Simulation summary

When a Ga atom (with a share of the trapped electrons; neighbours O at 1.87, 1.94 and 1.98 Å; nearest metal Ga at 2.43 Å; 1.41 Å from the defect) at an O vacancy (charge 0; the missing O was bonded to 3 Ga; nearest metals Ga at 1.4 Å, Ga at 1.6 Å, Ga at 2.3 Å, Ga at 3.1 Å and Ga at 3.6 Å) in non-crystalline Ga2O3 is calculated with r2SCAN (remark: not checked against measurements; a learned potential made the glass; with the core hole its sign may differ), the Ga 1s BE shift (initial state only) vs. mean Ga BE of the defect-free film is 0.40 eV and the Ga 1s BE shift (initial state only, same atom, defective minus pristine) is 0.29 eV.

When a Ga atom (bonded to 4 O; 3.01 Å from the defect) at an O vacancy (charge +2; the missing O was bonded to 3 Ga; nearest metals Ga at 1.5 Å, Ga at 2.0 Å, Ga at 2.8 Å, Ga at 3.0 Å and Ga at 3.4 Å) in gallium zinc oxide (amorphous, 5 Ga per 1 Zn) is calculated with r2SCAN (remark: not checked against measurements; a learned potential made the glass; without the cell's charged background, about 0.2 eV higher per unit of positive charge; with the core hole its sign may differ), the Ga 1s BE shift (initial state only) vs. mean Ga BE of the defect-free film is -0.26 eV and the Ga 1s BE shift (initial state only, same atom, defective minus pristine) is -0.27 eV.

We ran r2SCAN on a Ga atom (neighbours O at 1.85, 1.89, 1.93, 1.97 and 2.00 Å; nearest metal Ga at 2.91 Å) in amorphous In-Ga oxide (In:Ga = 1:5) (defect-free, quenched sample 8) (remark: not checked against measurements; a learned potential made the glass) and found that its Ga 1s BE shift (initial state only) vs. mean Ga BE of the defect-free film is -0.01 eV.